| Formula | Symmetry | Theory | E_f [eV/atom] |
|---|---|---|---|
| radium uranium americium oxide Ra2UAmO6 | C2/m | r2SCAN+U | -3.35 |
| Nb3Mn intermetallic | Immm | r²SCAN | 0.07 |